Computed values

Compound & Symmetry & Case & Method & Result \\
\hline
Al$_{2}$SSe$_{2}$ & Cc & under uniaxial strain of +1% in the [001] direction, other dimensions fixed & MACE-MPA-0 (machine-learned potential) & ΔE vs. the undeformed cell 0.581 meV atom⁻¹; uniaxial stress (+ tensile, − compressive) 0.749 GPa \\
strontium gold arsenide SrAuAs & P$\bar{6}$m2 & biaxial ε$_{∥}$ = +1.6%, (0001) plane & r2SCAN & mean atomic volume 25.4 Å^3/atom \\
tantalum osmium silver oxide TaOsAgO$_{6}$ & P312 & biaxial ε$_{∥}$ = -1%, (0001) plane & OFR2 & mean density of states in a window of roughly ±0.2 eV centred on E$_{F}$ 0.339 states/eV per atom; spin polarization ratio near the Fermi energy 71.71 %; maximum local spin moment 1.361 μB \\
H$_{4}$FeO$_{2}$Br$_{2}$ & C2/m & parallel spin alignment & PBEsol & unit-cell edge length a 7.752 Å; b-axis lattice constant 8.602 Å; c-axis lattice parameter 3.677 Å; crystallographic density D$_{x}$ 3.459 g/cc; avg. NN distance r$_{NN}$ 1.391 Å \\